Sn5Ge4Si3 [P3m1], Al substituting for Ge (next to 1 Ge and 3 Sn), 1 in 12 by GGA-PBEsol → computed gap between filled and empty levels 0.000 eV
CdBr2 [R-3m] by r²SCAN+rVV10 (remark: doubtful) → hole mass (harmonic mean over directions) 1.219 m_e
Sr2AgCu3As4 [C222], Au substituting for Cu (4-fold site), 1 in 9 by TASK → density of states within about 0.4 eV of the Fermi level 0.322 states/eV per atom
LaSeO3F [P-1] by GGA-PBEsol → volume 19.1 Å³ per atom
Sr3InCrO6 [R-3c], Cd substituting for In, 1 in 4 by r²SCAN (remark: not the ground state; doubtful: the run may have ended in a false, metastable or unconverged electronic or spin state) → computed widest gap near the Fermi level 2.129 eV, computed gap between filled and empty levels 0.000 eV
Cs2InCrBr6 [Fm-3m], neutral Br vacancy, 30-atom cell by r²SCAN+rVV10 (remark: not the ground state) → net spin moment of the cell 10 μB, largest spin moment on one atom 3.668 μB
Zr4Si4Te2SeS [I4mm] by PET-OMat-S (machine-learned potential) → shear modulus (Hill average) 51.93 GPa, Young's modulus (Hill average) 124.1 GPa, highest zone-centre vibration of the computed cell 329.7 cm⁻¹, energy of mixing from Zr2Si2TeSe and Zr2Si2TeS in the P4mm structure 2.841 meV/atom, Poisson's ratio (Hill average) 0.195, longitudinal speed of sound in a polycrystal 4.893 km/s
In5P2As3 [C2] by PET-MAD-S 1.6 (machine-learned potential) (remark: without LO-TO splitting) → top optical phonon 312 cm⁻¹